First-principles data

optB86b-vdW run on Sr2Pt4Zn3In (P-4m2), Tl substituting for In, 1 in 4 finished: electronic density of states near the Fermi level (within about 0.4 eV) = 0.362 states/eV per atom
GW (G₀W₀@r²SCAN) run on SiS2 (Pna21), (100) surface, 11.7 Å film finished: calculated minimum direct band gap = 3.307 eV
HISS run on Sc4TiN4 (I4/m), (100) surface, 7.0 Å film (remark: doubtful: it includes the strain energy of another functional's geometry) finished: surface energy = 1.99 J/m2
r2SCAN meta-GGA run on V2In (I4/mmm, tetragonal), (100) slab, 7.9 Å thick finished: electronic density of states near the Fermi level (within about 0.2 eV) = 1.127 states/eV per atom
r2SCAN meta-GGA run on Ca3Ni2Zn2Sb4 (P-3m1, trigonal), Cu_Zn, 1 of 6 replaced finished: lattice constant a = 4.339 Å, c = 15.79 Å, mean dopant–neighbour distance over the 7 closest atoms = 2.736 Å, relative change in volume per atom = -1.883 %
DFT (PBEsol) run on CoAg (P3m1), (11-20) surface, 4.0 Å film (remark: doubtful) finished: spin polarisation of the electronic states near the Fermi level = -63.77 %
r2SCAN meta-GGA run on TaV2 (P63/mmc), (10-10) surface, 13.1 Å film finished: work function = 4.14 eV
N12-SX run on Cs2HgF4 (I4/mmm, tetragonal), (001) slab, 7.1 Å thick finished: E_vac − E_CBM = 1.90 eV
r2SCAN meta-GGA run on Sr2Pt3PdAl4 (P-4m2, tetragonal), neutral Pt_Al (site 2 of 3), simulation box of 30 atoms finished: electronic density of states near the Fermi level (within about 0.4 eV) = 0.426 states/eV per atom
r²SCAN+SOC run on AgCuZn2 (I-4m2), (100) surface, 9.3 Å film (remark: doubtful) finished: electronic density of states near the Fermi level (within about 0.2 eV) = 0.311 states/eV per atom
WC run on NaAlP2Se6, 2D slab finished: valence band maximum below the vacuum level = 6.10 eV
r2SCAN meta-GGA run on Mg3PtPd2 (P4/mmm, tetragonal) finished: lattice constant a = 3.018 Å, c = 10.26 Å, density = 8.543 g/cm3, nearest-neighbor distance averaged over all atoms = 2.729 Å, min. internuclear distance = 2.729 Å
WC run on rhombohedral perovskite LaCuO3, Pb_Cu, 1 of 8 replaced finished: electronic density of states near the Fermi level (within about 0.4 eV) = 0.282 states/eV per atom
r2SCAN meta-GGA run on V3Ni2 (I4/mmm, tetragonal) finished: lattice constant a = 2.506 Å, c = 19.06 Å, density = 7.501 g/cm3, nearest-neighbor distance averaged over all atoms = 2.506 Å, min. internuclear distance = 2.506 Å
WC run on Au2AgZn (P4/mmm, tetragonal) finished: electronic density of states near the Fermi level (within about 0.2 eV) = 0.265 states/eV per atom, average v_F = 10.86 10⁵ m/s
r2SCAN meta-GGA run on LiNbO3-type ZnSnO3 (R3c, rhombohedral), Br_O, 1 of 24 replaced finished: lattice constant a = 5.345 Å, c = 14.43 Å, mean dopant–neighbour distance over the 4 closest atoms = 2.560 Å, relative change in volume per atom = 5.866 %